AlSc2N3 (Immm, #71) (+3.6% [010] uniaxial strain) was studied in DFT-PBEsol, where its strain energy equals 11.23 meV atom⁻¹ and its σ (uniaxial, tension positive) equals 9.343 GPa.

1T-TiS2 (strained +2.25% in shear between [11-20] and [1-100]) was studied in HSE06+D3(BJ), where its strain energy equals 2.027 meV atom⁻¹ and its shearing stress equals 1.606 GPa.

Within DFT-PBEsol, alpha-TeO2 (P4_12_12, #92) (uniaxial ε_[100] = +2.4%, ε_⊥ = 0) is found to have a strain energy of 1.456 meV atom⁻¹ and a σ (uniaxial, tension positive) of 1.315 GPa.

Al3P2Sb (P3m1, #156) (-0.8% [11-20] uniaxial strain) was studied in PET-OMAD-S+D3(BJ) (machine-learned potential), where its strain energy equals 0.390 meV atom⁻¹ and its σ (uniaxial, tension positive) equals -0.671 GPa.